Simulation summary

Task: estimate the Boltzmann equation in r2SCAN result for Ca3(BO3)2 in R-3c.
Answer: r2SCAN BTE coherent share of κ_lat at 300 K 37.88 %, ratio of maximum to minimum directional lattice thermal conductivity at 300 K from the Boltzmann transport equation with the r2SCAN functional 1.07, smallest principal value of the lattice thermal conductivity tensor at 300 K calculated with the r²SCAN functional 1.98 W m⁻¹ K⁻¹, r2SCAN BTE mode-averaged phonon linewidth normalized by frequency at 300 K 4.01 % and orientation-averaged phonon thermal conductivity at 300 K from r²SCAN Boltzmann transport calculations 2.07 W m⁻¹ K⁻¹

Q: What does Meep, on r2SCAN give for Mn2Pt5Ga in Cmmm?
A: The WGP ER (λ = 365 nm) is 29.5 dB and the pass-axis transmittance of the wire grid at 365 nm is 67 %.

Q: What does r²SCAN give for the (101) surface of smithite (AgAsS2) in C2/c?
A: The surface energy is 0.2 J/m^2.

Q: What does r2SCAN+rVV10 give for BeCdTe2 in #33?
A: The E_f is -0.5 eV/atom.

Task: estimate the HSE result for GdTb(PO4)2 in I-4m2.
Answer: thermal-conductivity-weighted median phonon mean free path at 300 K from HSE06 BTE calculations 62.1 nm, four-phonon scattering fraction for heat-carrying phonons at 300 K (BTE, HSE06) 5.7 % and HSE06 isotope effect P = κ_pure/κ_nat − 1 on the lattice thermal conductivity at 300 K 0.56 %

Task: estimate the PBE0 result for Lu2BaO4 in #63.
Answer: net spin moment 0.0 μB per atom

Q: What does G0W0 with spin-orbit coupling give for Hf7Ca2O16 in #148?
A: The theoretical VBM–CBM gap is 6.5 eV.

Q: What does r²SCAN give for Hf2Nb2C3 in R-3m?
A: The E_f is -0.9 eV/atom.

Task: estimate the HSE result for Ta2AlO6 in #65.
Answer: theoretical lowest direct bandgap 1.17 eV and theoretical band gap in the presence of spin-orbit coupling 1.05 eV

Task: estimate the r²SCAN result for Mo2C in #162.
Answer: r2SCAN square-wire resistivity ρ (w = 8 nm, T = 300 K, any SOC correction included) 58.7 uOhm cm, τ_Drude (300 K, r2SCAN, SOC-corrected where applicable) 4.6 fs, Ziman resistivity ρe-ph at T = 77 K (r²SCAN plus SOC correction, if any) 6.64 uOhm cm, unscreened plasma frequency (r2SCAN, spin-orbit corrected where applicable) 4.70 eV, r2SCAN phonon-limited temperature coefficient of resistivity α at 300 K with any correction for spin-orbit coupling 0.391 % per K and electrical resistivity anisotropy ratio (max/min) 1.03

Q: What does r²SCAN give for the (061) face of Zr2HfN in #36?
A: The surface energy is 1.9 J/m^2.

Task: estimate the r²SCAN result for AgSe2 in #58.
Answer: density 6.25 g/cc, E_compound − E_competing phases -22 meV atom⁻¹, cohesive energy (E_coh) 2.73 eV/atom and DOS at the Fermi level 0.44 per eV per atom

Q: What does r2SCAN+rVV10 give for In2Y6O in #225?
A: The chroma is 7, the CIE L* is 78, the a* (redness/greenness) is 3, the b* component in CIE L*a*b* color space is 6, the smallest principal plasma frequency ħω_p is 1.59 eV and the middle principal plasma frequency normalised by the highest is 1.

Q: What does r²SCAN give for Cr3AlMn2Se8 in #166?
A: The E_f is -0.9 eV/atom.

Task: estimate the r²SCAN result for Cu2CaSiSeS3 in #8.
Answer: net spin moment 0.0 μB per atom

Task: estimate the r²SCAN result for OsMoV2 in #225.
Answer: cell volume per atom 14 Å^3/atom

Task: estimate the r²SCAN result for rock-salt TbS.
Answer: modulus of rigidity 48 GPa and Young's modulus (Y) 125 GPa

Task: estimate the r²SCAN result for Ag3MgSc4 in #47.
Answer: ρph(300 K) along the best-conducting direction (r2SCAN, SOC-corrected where applicable) 31.33 uOhm cm

Q: What does Meep, on r2SCAN+rVV10 with the gap of HSE06 give for Au3Y3Sb4 in #220?
A: The WGP ER (λ = 365 nm) is 38.2 dB and the pass-axis transmittance of the wire grid at 365 nm is 65 %.

Q: What does r²SCAN give for Ga2BaO4 in #11?
A: The lattice thermal conductivity along the most conductive direction at 300 K (BTE, r2SCAN) is 7.96 W m⁻¹ K⁻¹.

Q: What does AMSET without the carriers' screening of phonons (r2SCAN's bands fitted to HSE06's, with spin-orbit coupling) give for chalcopyrite ZnSnAs2 in I-42d?
A: The p-type carrier mobility at 600 K computed with AMSET is 149 cm²/Vs, the p-type PF_max (AMSET, 600 K) is 42.7 μW/(cm K²), the AMSET-predicted Seebeck coefficient α at nh = 10¹⁹ cm⁻³ and T = 600 K is 353 μV/K, the peak p-type ZT at 600 K with an assumed lattice thermal conductivity is 1.17, the AMSET hole mobility along the second-best axis at 600 K is 146 cm²/Vs and the hole POP scattering rate at 600 K (undoped crystal) is 23.2 per ps.

Q: What does r²SCAN give for OsBa3O7 in #127?
A: The density is 6.79 g/cc, the E_compound − E_competing phases is 33 meV atom⁻¹ and the cohesive energy (E_coh) is 5.33 eV/atom.

Task: estimate the r²SCAN result for Mo7Ta in #12.
Answer: density 11.14 g/cc, E_compound − E_competing phases 4 meV atom⁻¹, cohesive energy (E_coh) 5.99 eV/atom and DOS at the Fermi level 0.48 per eV per atom

Q: What does HSE06, of the electrons alone, at long wavelengths give for ordered MgTe0.75Se0.25 in #115?
A: The Δn is 0.005 and the real part of the refractive index is 2.188.

Q: What does r2SCAN+rVV10 give for Ni4InSb in Cmcm?
A: The modulus of rigidity is 72 GPa and the Young's modulus (Y) is 188 GPa.

Q: What does r²SCAN give for Sn3GaBa4 in #25?
A: The a-axis plasma frequency is 2.14 eV, the plasma frequency along the b axis is 2.11 eV and the Drude plasma frequency for E ∥ c is 0.36 eV.

Task: estimate the r2SCAN+rVV10 result for the (0001) face of Sr2N in #166.
Answer: surface energy 0.5 J/m^2

Task: estimate the r²SCAN result for huntite-type PrGa3B4O12.
Answer: modulus of rigidity 64 GPa and Young's modulus (Y) 173 GPa

Task: estimate the GGA-PBEsol result for Y3Mg2Ru in P4/mmm.
Answer: room-temperature resistivity 43 uOhm cm

Q: What does vdW-DF3-opt2 give for TlBa2 in #139?
A: The density is 5.89 g/cc, the E_compound − E_competing phases is 7 meV atom⁻¹ and the DOS at the Fermi level is 0.65 per eV per atom.

Q: What does r2SCAN+rVV10 give for Bi2Au2Ca3 in #65?
A: The modulus of rigidity is 20 GPa and the Young's modulus (Y) is 53 GPa.

Task: estimate the r²SCAN result for InSc3O2 in #59.
Answer: density 4.34 g/cc, E_compound − E_competing phases 74 meV atom⁻¹, cohesive energy (E_coh) 5.66 eV/atom and DOS at the Fermi level 0.32 per eV per atom